First-principles data

r²SCAN run on Ti6NS2 [C2/m] finished: abs. cross section per particle volume (small sphere in water, 400–700 nm) = 15 μm²/μm³, abs. cross section per particle volume (small sphere in water, 700–1350 nm) = 4.4 μm²/μm³
r²SCAN run on Sr2Cu2SbP [P-6m2] finished: abs. cross section per particle volume (small sphere in water, 400–700 nm) = 11 μm²/μm³, abs. cross section per particle volume (small sphere in water, 700–1350 nm) = 0.44 μm²/μm³